Task: estimate the r²SCAN result for the La-Pd-Au compound La₂PdAu₃ [Pmm2].
Answer: volume-normalised absorption cross-section of a small spherical particle in water over 400–700 nm 22 μm²/μm³ and volume-normalised absorption cross-section of a small spherical particle in water over 700–1350 nm 7.3 μm²/μm³

Q: What does r²SCAN give for the U-Os compound UOs₃ [Pm-3m]?
A: The volume-normalised absorption cross-section of a small spherical particle in water over 400–700 nm is 6.3 μm²/μm³ and the volume-normalised absorption cross-section of a small spherical particle in water over 700–1350 nm is 4.1 μm²/μm³.

Q: What does r²SCAN give for the Ag-Au-Al compound Ag₅Au₂Al [Pbam]?
A: The volume-normalised absorption cross-section of a small spherical particle in water over 400–700 nm is 28 μm²/μm³ and the volume-normalised absorption cross-section of a small spherical particle in water over 700–1350 nm is 1.4 μm²/μm³.

Q: What does r²SCAN give for the strontium platinum aluminum silicide Sr₂Pt₄Al₃Si [P-4m2]?
A: The volume-normalised absorption cross-section of a small spherical particle in water over 400–700 nm is 27 μm²/μm³ and the volume-normalised absorption cross-section of a small spherical particle in water over 700–1350 nm is 5.1 μm²/μm³.

Q: What does r²SCAN give for Ti3RhGa2 [P4/mmm]?
A: The volume-normalised absorption cross-section of a small spherical particle in water over 400–700 nm is 12 μm²/μm³ and the volume-normalised absorption cross-section of a small spherical particle in water over 700–1350 nm is 4.5 μm²/μm³.

Task: estimate the r²SCAN result for the Mg-Al compound MgAl₄ [Immm].
Answer: volume-normalised absorption cross-section of a small spherical particle in water over 400–700 nm 3.4 μm²/μm³ and volume-normalised absorption cross-section of a small spherical particle in water over 700–1350 nm 1.1 μm²/μm³

Q: What does r²SCAN give for the vanadium manganese boride V₂MnB₂ [Immm]?
A: The volume-normalised absorption cross-section of a small spherical particle in water over 400–700 nm is 12 μm²/μm³ and the volume-normalised absorption cross-section of a small spherical particle in water over 700–1350 nm is 4.0 μm²/μm³.

Task: estimate the r²SCAN+U result for the copper palladium rhodium oxide CuPdRh₂O₆ [Cmmm].
Answer: volume-normalised absorption cross-section of a small spherical particle in water over 400–700 nm 9.5 μm²/μm³ and volume-normalised absorption cross-section of a small spherical particle in water over 700–1350 nm 8.1 μm²/μm³